According to harmonic transition-state theory on r²SCAN+rVV10//rev-vdW-DF2, the reaction Co(CO)4* → Co(CO)3* + CO* on Si-terminated CoSi2(111) precovered with 8.1 H per nm² (1.12 nm² cell) (remark: the same calculation in rev-vdW-DF2 missed its lab check on clean surfaces' barriers; the layer has a lower arrangement that the search missed; may be too fast, as any rise to the separated fragments isn't counted) has a log10(k_1/s⁻¹), forward step, T = 200 °C of 5.9, a log10(k_1/s⁻¹), forward step, T = 300 °C of 7.2, a log10(k_1/s⁻¹), forward step, T = 400 °C of 8.1 and a log10 of the reactive sticking probability at 300 °C, assuming no blocking by the layer of 0.0. According to HSE06 hybrid DFT, an Y dopant on an Al site paired with a Sc dopant on an Al site in 2H-AlN (charge -1, spin 1/2, about C1 symmetry, nucleus: Al with 4 N at 1.83 to 1.91 Å, 3.13 Å from the atom with the most spin) (remark: the isotropic part lacks core polarization) has a smallest-magnitude principal value of the ²⁷Al hyperfine tensor of 18.5 MHz, a principal ²⁷Al hyperfine coupling of second-largest magnitude of 19.0 MHz and an aluminum-27 A-tensor principal value with the largest magnitude of 21.5 MHz. At the r2SCAN meta-GGA level, an O atom (bonded to 1 In and 3 Zn; 3.80 Å from the defect) at interstitial H (charge +1; as a hydroxyl; nearest metals Zn at 2.4 Å, Zn at 2.5 Å, In at 2.7 Å, In at 2.7 Å and Zn at 3.0 Å) in amorphous In-Zn oxide (In:Zn = 1:2) (remark: such values missed their lab check; a learned potential made the glass; the sign means little, as η is near 1) shows a ¹⁷O NMR quadrupolar coupling parameter C_Q of 2.87 MHz and an electric-field-gradient (EFG) asymmetry η of 0.94. At the r²SCAN+rVV10 level, a Cl atom (bonded to 2 Ga of the surface) of reacted SiMe3Cl (split into C3H9Si (on O) and Cl (on Ga)) on bare β-Ga2O3(010) (coverage 0.73 per nm²) (remark: the surface is metastable, as it has a lower form; other products may be lower) shows a minimum adsorbate–substrate bond length d(Cl–Ga) of 2.31 Å, a Cl-Ga bond length to surface (max) of 2.36 Å and a height above the topmost non-hydrogen atom of the adsorbate-free surface of 1.5 Å. According to RPBE ΔSCF on r²SCAN+rVV10 geometries, a surface Ru atom (bonded to 2 H and 9 Ru, and to Si of the adsorbate; 0.1 Å above the adsorbate-free surface's top heavy atom; one of 2 alike) beside intact adsorbed SiCl2 on H_fcc/Ru(0001) at θ_H = 1 (areal coverage of 0.99 per square nanometer) (remark: its lab check passed, but had no case like this; a bond of the surface opens) has an E_B(Ru 3d5/2) (E_F = 0, calibrated to one experimental line) of 279.80 eV and a ruthenium 3d5/2 core-electron binding energy shift (ΔCEBE) from the same level in the substrate of -0.19 eV. According to r²SCAN+rVV10, a (110) slab in vacuum with 4 cation layers cleaved from bulk α-PbO₂-type TiO₂ (space group Pbcn) (indexed with a = 4.5 Å, b = 5.5 Å, c = 4.9 Å, coverage of 3 H₂O per 35 Å² on each surface) (remark: not checked against measurements; some molecules are loosely bound and turn easily; sensitive to the arrangement of H) has an average bond distance in metal layer 1 counting from the face with the higher vacuum energy of 1.939 Å, an average bond distance in metal layer 2 counting from the face with the higher vacuum energy of 1.941 Å, an average bond distance in metal layer 3 counting from the face with the higher vacuum energy of 1.941 Å and an average bond distance in metal layer 4 counting from the face with the higher vacuum energy of 1.937 Å. At the optB88-vdW on rev-vdW-DF2 geometries level, an ordered monolayer of the thiol C2H6S (R-SH → RS* + ½ H2, R = ethyl) on unmodified platinum (111) (5 molecules per square nanometre, with 1 in the computational cell) (remark: not checked against measurements) shows a monolayer formation energy per molecule from the uncoated substrate and the vapor (negative values favorable) of -1.55 eV. At the transition-state theory on RPBE with r²SCAN+rVV10's prefactor level, a single O adatom on W(100) (remark: the same calculation in r2SCAN+rVV10 missed its lab check on barriers) shows a single-path hopping rate in the second most favourable direction at 25 °C of 2700 s⁻¹, a single-path hopping rate in the second most favourable direction at 100 °C of 240000 s⁻¹, a single-path hopping rate in the second most favourable direction at 250 °C of 4.1e+07 s⁻¹ and a single-path hopping rate in the second most favourable direction at 400 °C of 7e+08 s⁻¹.